Crystal, Space group, Case, Functional, Remark, Result
monoclinic HfO2, "P2_1/c, No. 14", "As incorporated on the O sublattice (As_O), charge +1, on the O site with 3 Hf at 2.04 to 2.14 Å, atom: Hf with 6 O at 2.08 to 2.23 Å and 1 As at 2.50 Å, 2.4 Å from the defect", PBEsol ΔSCF on r²SCAN geometries, "such values missed their lab check, which had only other elements; the frozen core may make Hf's shifts 10 to 20% too large; less sure, as charge may have moved towards the hole", Hf 4f core-level binding energy shift from the defect-free crystal -0.30 eV
monoclinic HfO2(001) slab supported on non-crystalline SiO2, -, Hf atom (bonded to 6 O at 2.02 to 2.32 Å and 1 Hf at 3.73 Å; 2.1 Å from the defect's centre; 1.4 Å into the monoclinic HfO2 from the interface) at an O vacancy (charge 0; 1.8 Å into the monoclinic HfO2 from the interface) in a stack, r²SCAN ΔSCF on HSE06 geometries, atoms' shifts narrowly missed their lab check; one small model of the interface; the frozen core made Hf's shifts 21% too large in test molecules, Hf 4f core-level shift relative to the mean binding energy inside the defect-free monoclinic HfO2 -0.38 eV